Computed values

With r2SCAN+rVV10, we obtain for the reaction O-AlEt2* + H2O + H2O → O-AlEt(OH)* + C2H6 + H2O (co-reactant's ligand exchange; following O-H* + AlEt3 → O-AlEt2* + C2H6; the grafted Al is bonded to one O and one OH of the surface) on α-cristobalite SiO2(101) with 4.9 single silanols per nm² (1.63 nm² cell) a lower bound on ν‡ (imaginary mode, absolute value) of 549 cm^-1. With r2SCAN+rVV10, we obtain for the etch step (*N)3SiF + HF(g) + H2O(g) → (*N)2SiF2 + *NH + H2O(g) (HF breaking the Si-N back bond, with H2O as the proton's relay) on Si3N4 (amorphous, surface F: 4.3 nm⁻², surface NH: 4.3 nm⁻²) (at the silicon atom that originally has one 1.58 Å Si-F bond and 1.73, 1.77 and 1.80 Å Si-N bonds, losing the 1.77 Å bond, 1.16 nm² per cell) (remark: one patch of a glass that a learned potential made; one site of one small amorphous model; the surface is metastable, as it has a lower form) a lower bound for the imaginary wavenumber at the transition state of 661 cm^-1. With r2SCAN+rVV10, we obtain for the reaction O-H* + SiHCl3 → O-SiHCl2* + HCl (first ligand exchange) on amorphous InGaZnO4 with 6.9 OH per nm² (1.16 nm² cell) (remark: one patch of a glass that a learned potential made; so low a frequency is only rough) an imaginary wavenumber of the transition state (lower limit) of 109 cm^-1. With r2SCAN+rVV10, we obtain for the reaction Si3H8(g) + H* → SiH3* + Si2H6(g) (exchange with a surface group; the molecule's Si atom gives one of its own H atoms to the leaving group, and takes the surface's) at a surface Si atom on H-covered Si(111) (1.15 nm² cell) a lower bound on ν‡ (imaginary mode, absolute value) of 32 cm^-1. Calculations on the etch step (*Ge)2(*GeCl)GeCl + HF(g) → (*Ge)2(*GeCl)GeF + HCl(g) (HF replacing Cl) on (2×1) Ge(100) with one chlorine atom chemisorbed on each atom of the surface dimers (cell area 1.28 nm²) with r2SCAN+rVV10 (remark: so low a frequency is only rough) yield a lower bound for the imaginary wavenumber at the transition state of 144 cm^-1. With r2SCAN+rVV10, we obtain for the reaction N-H* + Hf(NO3)4 → N-Hf(NO3)3* + HNO3 on AlN(0001), with NH2 on three in four of the top Al atoms and NH3 on the rest (1.00 nm² cell) (remark: the polar slab has an unscreened field) a lower limit on the imaginary-mode wavenumber at the TS of 380 cm^-1 and a ΔE_ZPE of the transition state with respect to the isolated reactants of -0.01 eV. With r2SCAN+rVV10, we obtain for the etch step *Ti + *OH + HCl(g) + H2O(g) → *Ti-Cl + H2O(g) + H2O(g) (HCl turning OH into H2O, with H2O as the proton's relay) on anatase TiO2(001) with 4.7 terminal OH groups per nm², hydroxylated (1.28 nm² supercell) (remark: the saddle covers only a later part of the step) a lower bound on the imaginary-mode wavenumber of the transition state of 58 cm^-1. Calculations on the reaction O-GaEt2* + H2O → O-GaEt(OH)* + C2H6 (co-reactant's ligand exchange; following O-H* + GaEt3 → O-GaEt2* + C2H6; the grafted Ga is bonded to one O and one OH of the surface) on hydroxylated wurtzite ZnO(0001), with 5.6 bridging OH per nm² (1.08 nm² cell) with r2SCAN+rVV10 (remark: the polar slab has an unscreened field; the saddle covers only a later part of the step) yield a lower bound on ν‡ (imaginary mode, absolute value) of 1069 cm^-1.